TaMn<sub>2</sub>Si (space group Fm-3m, no. 225) was studied in PBEsol, where its stiffness matrix element C12 equals 183.3 GPa, its stiffness matrix element C44 equals 135.6 GPa, its largest atomic spin magnetic moment equals 0.530 Bohr magnetons, its Poisson's ratio (Hill) equals 0.290, its isotropic aggregate V<sub>P</sub> equals 6.298 km s⁻¹ and its shear sound speed (polycrystalline) equals 3.425 km s⁻¹. Within PBEsol, CoNi<sub>2</sub>Cu (space group R-3m, no. 166) is found to have a stiffness matrix element C12 of 148.5 GPa, a stiffness matrix element C13 of 118.3 GPa, a stiffness matrix element C33 of 397.4 GPa, a stiffness matrix element C44 of 80.17 GPa, a largest atomic spin magnetic moment of 1.690 Bohr magnetons and a Poisson's ratio (Hill) of 0.303. Ti2CrCo (space group Fm-3m) was studied in PBEsol, where its stiffness matrix element C12 equals 113.7 GPa, its stiffness matrix element C44 equals 53.04 GPa, its largest atomic spin magnetic moment equals 0.595 Bohr magnetons, its Poisson's ratio (Hill) equals 0.331, its isotropic aggregate V<sub>P</sub> equals 6.453 km s⁻¹ and its shear sound speed (polycrystalline) equals 3.244 km s⁻¹. Within PBEsol, Cr<sub>3</sub>Ru (space group P4/mmm, no. 123) is found to have a stiffness matrix element C12 of 161.9 GPa, a stiffness matrix element C13 of 192.4 GPa, a stiffness matrix element C33 of 431.4 GPa, a stiffness matrix element C44 of 122.0 GPa, a largest atomic spin magnetic moment of 0.601 Bohr magnetons and a Poisson's ratio (Hill) of 0.299. Within rVV10, MnCoTe<sub>2</sub> (space group P-4m2, no. 115) (remark: doubtful) is found to have a stiffness matrix element C12 of -9.62 GPa, a stiffness matrix element C13 of 12.70 GPa, a stiffness matrix element C33 of 41.49 GPa, a stiffness matrix element C44 of 11.93 GPa, a largest atomic spin magnetic moment of 3.074 Bohr magnetons and a Poisson's ratio (Hill) of 0.122. Nb<sub>2</sub>Fe (space group I4/mmm, no. 139) was studied in PBEsol, where its stiffness matrix element C12 equals 191.7 GPa, its stiffness matrix element C13 equals 162.2 GPa, its stiffness matrix element C33 equals 250.1 GPa, its stiffness matrix element C44 equals 55.17 GPa, its largest atomic spin magnetic moment equals 1.084 Bohr magnetons and its Poisson's ratio (Hill) equals 0.398. Cr<sub>2</sub>CoGe (space group F-43m, no. 216) was studied in PBEsol (remark: doubtful), where its stiffness matrix element C12 equals 170.9 GPa, its stiffness matrix element C44 equals 87.50 GPa, its largest atomic spin magnetic moment equals 1.561 Bohr magnetons, its Poisson's ratio (Hill) equals 0.349, its isotropic aggregate V<sub>P</sub> equals 5.876 km s⁻¹ and its shear sound speed (polycrystalline) equals 2.832 km s⁻¹. MnCu2Ga (space group Fm-3m) was studied in PBEsol, where its stiffness matrix element C12 equals 140.7 GPa, its stiffness matrix element C44 equals 103.5 GPa, its largest atomic spin magnetic moment equals 3.413 Bohr magnetons and its Poisson's ratio (Hill) equals 0.388. Co<sub>3</sub>Ni (space group R-3m, no. 166) was studied in PBEsol, where its stiffness matrix element C12 equals 162.3 GPa, its stiffness matrix element C13 equals 125.6 GPa, its stiffness matrix element C33 equals 462.5 GPa, its stiffness matrix element C44 equals 104.1 GPa, its largest atomic spin magnetic moment equals 1.645 Bohr magnetons and its Poisson's ratio (Hill) equals 0.284. VCrRuGa (space group F-43m, no. 216) was studied in PBEsol (remark: doubtful), where its stiffness matrix element C12 equals 175.4 GPa, its stiffness matrix element C44 equals 123.7 GPa, its largest atomic spin magnetic moment equals 1.957 Bohr magnetons, its Poisson's ratio (Hill) equals 0.312, its isotropic aggregate V<sub>P</sub> equals 6.245 km s⁻¹ and its shear sound speed (polycrystalline) equals 3.265 km s⁻¹. RuCo<sub>2</sub>Ni (space group P-6m2, no. 187) was studied in PBEsol, where its stiffness matrix element C12 equals 185.2 GPa, its stiffness matrix element C13 equals 148.0 GPa, its stiffness matrix element C33 equals 436.2 GPa, its stiffness matrix element C44 equals 107.8 GPa, its largest atomic spin magnetic moment equals 1.325 Bohr magnetons and its Poisson's ratio (Hill) equals 0.290. ScFeAl<sub>2</sub> (space group P4/mmm, no. 123) was studied in PBEsol (remark: doubtful: it relaxed to a cell whose proportions differ from the given one's by over 8%), where its stiffness matrix element C12 equals 92.03 GPa, its stiffness matrix element C13 equals 78.56 GPa, its stiffness matrix element C33 equals 175.7 GPa, its stiffness matrix element C44 equals 99.15 GPa, its largest atomic spin magnetic moment equals 0.243 Bohr magnetons and its Poisson's ratio (Hill) equals 0.232. Ta<sub>2</sub>MnFe (space group P4/mmm, no. 123) was studied in PBEsol, where its stiffness matrix element C12 equals 160.2 GPa, its stiffness matrix element C13 equals 172.4 GPa, its stiffness matrix element C33 equals 405.7 GPa, its stiffness matrix element C44 equals 77.56 GPa, its largest atomic spin magnetic moment equals 0.951 Bohr magnetons and its Poisson's ratio (Hill) equals 0.334. Within PBEsol, LaRuCo<sub>2</sub> (space group R3m, no. 160) is found to have a stiffness matrix element C12 of 80.90 GPa, a stiffness matrix element C13 of 49.48 GPa, a stiffness matrix element C33 of 169.9 GPa, a stiffness matrix element C44 of 18.01 GPa, a largest atomic spin magnetic moment of 1.129 Bohr magnetons and a Poisson's ratio (Hill) of 0.323. LuFeNO (space group P4/mmm, no. 123) was studied in PBEsol, where its stiffness matrix element C12 equals 106.3 GPa, its stiffness matrix element C13 equals 90.94 GPa, its stiffness matrix element C33 equals 462.1 GPa, its stiffness matrix element C44 equals 96.54 GPa, its largest atomic spin magnetic moment equals 3.349 Bohr magnetons and its Poisson's ratio (Hill) equals 0.247.